Simulation summary

compound; system; functional; remark; atoms-in-molecules (AIM) charge of the reacting N atom at the transition state [e]; atoms-in-molecules (AIM) charge of the reacting H atom at the transition state [e]; atoms-in-molecules (AIM) charge of the reacting Ru atom at the transition state [e]; atoms-in-molecules (AIM) charge of the reacting C atom at the transition state [e]
amorphous Si3N4 with 4.3 NH2 and 4.3 NH per nm²; "reaction N-H* + Ru(EtCp)2 → N-Ru(EtCp)* + EtCpH (Ru(EtCp)2 = bis(ethylcyclopentadienyl)ruthenium) at a full inhibitor layer of (3-aminopropyl)triethoxysilane (bound by APTES → SiC9H22NO3* + H*; 1.7 per nm²), less one molecule per cell,, 1.16 nm² cell"; r²SCAN+rVV10; "an unconfirmed saddle; one patch of a glass that a learned potential made; the slab has a lower form"; -1.63; 0.29; 0.81; -0.16